crystal; system; functional; remark; stable charge with the Fermi level at the VBM of amorphous La2O3 [e]; stable charge with the Fermi level at the CBM of amorphous La2O3 [e]
O vacancy in the vicinity of the a-SiO2/a-La2O3 interface; layer: amorphous La2O3, distance from interface 2: 1.5 Å, bonded atoms: 4 La; TASK; "one site in one model; shallow levels aren't counted; a nearby site is lower; a lower state of another sort isn't counted; a lower structure may be missing"; 2; 0.00
O vacancy in the vicinity of the a-HfO2/a-La2O3 interface; layer: amorphous La2O3, distance from interface 2: 5.8 Å, bonded atoms: 4 La; TASK; "one site in one model; shallow levels aren't counted; includes a wider rearrangement of the stack; a lower structure may be missing"; 2; 0.00